Task: estimate the constrained RPA (on r²SCAN's bands without spin) result for Na3Nb2Se6 [P-31m, No. 162].
Answer: intra-atomic exchange parameter J_cRPA for the frontier d states 0.23 eV, cRPA U/W ratio of the frontier d bands 1.25 and Hubbard parameter U of the frontier d bands in the constrained random-phase approximation 1.6 eV

Q: What does constrained RPA (on r²SCAN's bands without spin) give for Sr2ErRuO6 double perovskite?
A: The intra-atomic exchange parameter J_cRPA for the frontier d states is 0.25 eV, the energy cost of moving an electron between two ions divided by the hopping broadening of its orbitals is 3.45, the cRPA U/W ratio of the frontier d bands is 2.50 and the Hubbard parameter U of the frontier d bands in the constrained random-phase approximation is 2.7 eV.

Task: estimate the constrained RPA (on r²SCAN's bands without spin) result for Li2RuNbO6 [P2/c, No. 13].
Answer: intra-atomic exchange parameter J_cRPA for the frontier d states 0.22 eV, energy cost of moving an electron between two ions divided by the hopping broadening of its orbitals 1.73, cRPA U/W ratio of the frontier d bands 1.43 and Hubbard parameter U of the frontier d bands in the constrained random-phase approximation 2.4 eV

Q: What does constrained RPA (on r²SCAN's bands without spin) give for LiTcO3 [R3c, No. 161]?
A: The intra-atomic exchange parameter J_cRPA for the frontier d states is 0.27 eV, the energy cost of moving an electron between two ions divided by the hopping broadening of its orbitals is 0.68, the cRPA U/W ratio of the frontier d bands is 0.78 and the Hubbard parameter U of the frontier d bands in the constrained random-phase approximation is 2.4 eV.

Task: estimate the constrained RPA (on r²SCAN's bands without spin) result for molybdenum oxydichloride [Immm, No. 71].
Answer: intra-atomic exchange parameter J_cRPA for the frontier d states 0.27 eV, energy cost of moving an electron between two ions divided by the hopping broadening of its orbitals 0.90, cRPA U/W ratio of the frontier d bands 0.45 and Hubbard parameter U of the frontier d bands in the constrained random-phase approximation 3.1 eV